We ran r2SCAN+rVV10 on TMGa adsorbed on the clean Al(111) surface (coverage 0.91 × 10¹⁴ cm⁻², molecular state) (remark: at best metastable, as a reacted form is lower in r2SCAN+rVV10) and found that its surface distortion energy is 0.00 eV, its adsorbate deformation energy is 0.48 eV, its interaction energy between the deformed adsorbate and the deformed surface is -1.06 eV and its E_ads,nl (nonlocal dispersion part of the adsorption energy) is -0.35 eV.

When the MoCl5/amorphous SiO2 adsorption system, dried surface with strained, exposed silicon and 1.4 free OH per nm² (coverage 0.69 × 10¹⁴ cm⁻², molecular state) is calculated with r2SCAN+rVV10 (remark: one small patch, and a learned potential made the glass; the surface is metastable, as it has a lower form; at best metastable, as a reacted form is lower in r2SCAN+rVV10), the surface distortion energy is 1.31 eV, the adsorbate deformation energy is 0.77 eV, the interaction energy between the deformed adsorbate and the deformed surface is -3.04 eV, the E_ads,nl (nonlocal dispersion part of the adsorption energy) is -0.51 eV, the ΔE_ZPE on adsorption is 0.04 eV and the highest harmonic wavenumber of the adsorbate is 417 1/cm.

When GeH4 adsorbed on H-terminated Si(111), with one H on each top Si atom (coverage 0.87 × 10¹⁴ cm⁻², molecular state) is calculated with r2SCAN+rVV10, the surface distortion energy is 0.00 eV, the adsorbate deformation energy is 0.00 eV, the interaction energy between the deformed adsorbate and the deformed surface is -0.12 eV, the E_ads,nl (nonlocal dispersion part of the adsorption energy) is -0.11 eV, the ΔE_ZPE on adsorption is 0.02 eV and the highest harmonic wavenumber of the adsorbate is 2169 1/cm.

We ran r2SCAN+rVV10 on AlMe2(OiPr) adsorbed on bare Ti(0001) (coverage 0.84 × 10¹⁴ cm⁻², molecular state) (remark: the slab's magnetism is unchecked; the slab's magnetism is probably much exaggerated; at best metastable, as a reacted form is lower in r2SCAN+rVV10) and found that its surface distortion energy is 0.39 eV, its adsorbate deformation energy is 2.93 eV, its interaction energy between the deformed adsorbate and the deformed surface is -6.08 eV and its E_ads,nl (nonlocal dispersion part of the adsorption energy) is -0.67 eV.

When ClF3 on 4H-SiC(0001) terminated by one H atom per surface Si atom (coverage 1.02 × 10¹⁴ cm⁻², molecular state) is calculated with r2SCAN+rVV10 (remark: at best metastable, as a reacted form is lower in r2SCAN+rVV10), the surface distortion energy is 0.01 eV, the adsorbate deformation energy is 0.01 eV, the interaction energy between the deformed adsorbate and the deformed surface is -0.27 eV, the E_ads,nl (nonlocal dispersion part of the adsorption energy) is -0.15 eV, the ΔE_ZPE on adsorption is 0.01 eV and the highest harmonic wavenumber of the adsorbate is 693 1/cm.

When Si(nPr)Cl3 adsorbed on bare Mo(110) (coverage 0.89 per nm², intact) is calculated with r2SCAN+rVV10 (remark: at best metastable, as a reacted form is lower in r2SCAN+rVV10), the surface distortion energy is 0.07 eV, the adsorbate deformation energy is 0.05 eV, the interaction energy between the deformed adsorbate and the deformed surface is -1.12 eV and the E_ads,nl (nonlocal dispersion part of the adsorption energy) is -0.63 eV.

We ran r2SCAN+rVV10 on Ta(NMe2)5 adsorbed on bare W(110) (coverage 0.88 × 10¹⁴ cm⁻², molecular state) (remark: partly dissociated, with a bond stretched by over 18%; at best metastable, as a reacted form is lower in r2SCAN+rVV10) and found that its surface distortion energy is 0.61 eV, its adsorbate deformation energy is 4.50 eV, its interaction energy between the deformed adsorbate and the deformed surface is -7.69 eV and its E_ads,nl (nonlocal dispersion part of the adsorption energy) is -1.73 eV.

When hexafluoroacetylacetone (enol) adsorbed on hydroxylated hexagonal La2O3(0001), with 10.0 OH per nm² (coverage 0.83 × 10¹⁴ cm⁻², molecular state) is calculated with r2SCAN+rVV10 (remark: one of several forms of this termination; the surface is metastable, as it has a lower form; a bond of the surface opens), the surface distortion energy is 2.33 eV, the adsorbate deformation energy is 2.42 eV, the interaction energy between the deformed adsorbate and the deformed surface is -6.77 eV and the E_ads,nl (nonlocal dispersion part of the adsorption energy) is -0.62 eV.